Calculated properties

methyl-functionalized amorphous SiO2 (model of SiOCH) with 2.8 Si-CH3/nm² and 1.4 OH/nm², reaction O-H* + MoO2Br2 → O-MoO2Br* + HBr, 1.45 nm² cell, gas at 10 Pa / transition-state theory on HSE06-D3(BJ)//r2SCAN+rVV10 (remark: not checked against measurements; one patch of a glass that a learned potential made; the slab may have a lower form) / Arrhenius desorption energy E_des of the gaseous product, T = 250 °C 0.30 eV / lg(k_des/s⁻¹) for gaseous product desorption, T = 250 °C 11.7
hydroxylated monoclinic ZrO2 (-111) surface with a bridging OH density of 4.5 nm⁻², reaction [C4H10O3P]H* + Hf(NMe2)4 → [C4H10O3P]Hf(NMe2)3* + HNMe2 (Hf(NMe2)4 = tetrakis(dimethylamido)hafnium) at a full inhibitor layer of butylphosphonic acid (bound by BuPO3H2 + OH* → PC4H10O3* + H2O; 4.5 per nm²), 1.33 nm² cell, gas at 10 Pa / transition-state theory on rev-vdW-DF2//r2SCAN+rVV10 (remark: not checked against measurements; a product has no bond to the surface, and might desorb; other bonds change too; the reference layer relaxed to a lower form; the separated products may be too high; with estimated vibrations) / Arrhenius desorption energy E_des of the gaseous product, T = 250 °C 0.56 eV / lg(k_des/s⁻¹) for gaseous product desorption, T = 250 °C 11.5
amorphous TiO2 with 4.1×10¹⁴ OH/cm², reaction [C4H9S]* + Ru(tmm)(CO)3 → [C4H9S]Ru(tmm)(CO)2* + CO (Ru(tmm)(CO)3 = tricarbonyl(trimethylenemethane)ruthenium) at a full inhibitor layer of butanethiol (bound by BuSH + OH* → C4H9S* + H2O; 2.7 per nm²), less one molecule per cell,, 1.46 nm² cell, gas at 10 Pa / transition-state theory on ωB97M-V//r2SCAN+rVV10 (remark: not checked against measurements; one patch of a glass that a learned potential made; with estimated vibrations) / Arrhenius desorption energy E_des of the gaseous product, T = 250 °C 0.19 eV / lg(k_des/s⁻¹) for gaseous product desorption, T = 250 °C 12.5
amorphous Al2O3 with 7.2×10¹⁴ OH/cm², reaction CH3O3S* + H2 → MeSO3H + H* at a full inhibitor layer of methanesulfonic acid (bound by MeSO3H + OH* → CH3SO3* + H2O; 3.6 per nm²), 1.11 nm² cell, gas at 10 Pa / transition-state theory on r2SCAN+rVV10 (remark: this method missed its lab check on layers' densities and losses; one patch of a glass that a learned potential made; the reference surface relaxed to a lower form; the slab has a lower form) / Arrhenius desorption energy E_des of the gaseous product, T = 250 °C 1.16 eV / log10 of the prefactor of desorption of the gaseous product in s⁻¹ at 250 °C 17.9 / lg(k_des/s⁻¹) for gaseous product desorption, T = 250 °C 6.8
amorphous Si3N4 with 4.3 NH2 and 4.3 NH per nm², reaction N-H* + Ru(EtCp)2 → N-Ru(EtCp)* + EtCpH (Ru(EtCp)2 = bis(ethylcyclopentadienyl)ruthenium) at a full inhibitor layer of butylamine (bound by BuNH2 → C4H11N*; 1.7 per nm²), 1.16 nm² cell, gas at 10 Pa / transition-state theory on optB88-vdW//r2SCAN+rVV10 (remark: not checked against measurements; its edge-sharing tetrahedra may be unusually reactive; one patch of a glass that a learned potential made; the slab has a lower form; with estimated vibrations) / Arrhenius desorption energy E_des of the gaseous product, T = 250 °C 0.99 eV / lg(k_des/s⁻¹) for gaseous product desorption, T = 250 °C 8.9
amorphous HfO2 with 6.7×10¹⁴ OH/cm², reaction [C2H3O2]* + Ru(tmm)(CO)3 → [C2H3O2]Ru(tmm)(CO)2* + CO (Ru(tmm)(CO)3 = tricarbonyl(trimethylenemethane)ruthenium) at a full inhibitor layer of acetic acid (bound by AcOH + OH* → C2H3O2* + H2O; 6.7 per nm²), less one molecule per cell,, 1.19 nm² cell, gas at 10 Pa / transition-state theory on HSE06-D3(BJ)//r2SCAN+rVV10 (remark: not checked against measurements; one patch of a glass that a learned potential made; with estimated vibrations) / Arrhenius desorption energy E_des of the gaseous product, T = 250 °C 0.17 eV / lg(k_des/s⁻¹) for gaseous product desorption, T = 250 °C 12.2
TiN(111) covered by a complete O layer continuing the N sublattice, with H on one third of the O atoms, reaction Ru(chd)(CO)3 → Ru(chd)(CO)2* + CO (Ru(chd)(CO)3 = tricarbonyl(1,3-cyclohexadiene)ruthenium), 0.93 nm² cell, gas at 10 Pa / transition-state theory on r2SCAN+rVV10 (remark: not checked against measurements) / Arrhenius desorption energy E_des of the gaseous product, T = 250 °C 0.20 eV / log10 of the prefactor of desorption of the gaseous product in s⁻¹ at 250 °C 14.5 / lg(k_des/s⁻¹) for gaseous product desorption, T = 250 °C 12.5
bare Ru(0001), reaction C4H10N* + H2O → BuNH2 + OH* at a full inhibitor layer of butylamine (bound by BuNH2 → C4H10N* + ½ H2; 2.5 per nm²), 1.57 nm² cell, gas at 10 Pa / transition-state theory on rev-vdW-DF2//r2SCAN+rVV10 (remark: r2SCAN+rVV10 missed its lab check on layers' densities and losses) / Arrhenius desorption energy E_des of the gaseous product, T = 250 °C 1.09 eV / lg(k_des/s⁻¹) for gaseous product desorption, T = 250 °C 7.3
amorphous Ta2O5 with 4.7 OH per nm², reaction O-H* + HfCl4 → O-HfCl3* + HCl at a full inhibitor layer of acetylacetone (enol) (bound by Hacac + OH* → C5H7O2* + H2O; 3.1 per nm²), less one molecule per cell,, 1.27 nm² cell, gas at 10 Pa / transition-state theory on rev-vdW-DF2//r2SCAN+rVV10 (remark: not checked against measurements; one patch of a glass that a learned potential made; the slab has a lower form; with estimated vibrations) / Arrhenius desorption energy E_des of the gaseous product, T = 250 °C 0.31 eV / lg(k_des/s⁻¹) for gaseous product desorption, T = 250 °C 12.5
GaN(0001) fully covered by OH and H2O in a 3:1 ratio, one per top Ga site, reaction OH* + BuSH → SBu* + H2O (BuSH = butanethiol), 1.05 nm² cell, gas at 10 Pa / transition-state theory on HSE06-D3(BJ)//r2SCAN+rVV10 (remark: not checked against measurements; other bonds change too; the polar slab has an unscreened field; the slab has a lower form) / Arrhenius desorption energy E_des of the gaseous product, T = 250 °C 0.43 eV / lg(k_des/s⁻¹) for gaseous product desorption, T = 250 °C 12.4
amorphous MoO3 with 4.1 OH per nm² (a model of molybdenum's native oxide), reaction O-H* + Hf(NMe2)4 → O-Hf(NMe2)3* + HNMe2 (Hf(NMe2)4 = tetrakis(dimethylamido)hafnium) at a full inhibitor layer of (dimethylamino)trimethylsilane (bound by SiMe3(NMe2) + H* → SiC3H9* + C2H7N; 2.7 per nm²), 1.46 nm² cell, gas at 10 Pa / transition-state theory on optB88-vdW//r2SCAN+rVV10 (remark: not checked against measurements; a surface atom is drawn up, over an unknown barrier; may be too low, as electrons probably enter the slab's coarsely sampled conduction band; one patch of a glass that a learned potential made; with estimated vibrations) / Arrhenius desorption energy E_des of the gaseous product, T = 250 °C 0.74 eV / lg(k_des/s⁻¹) for gaseous product desorption, T = 250 °C 11.6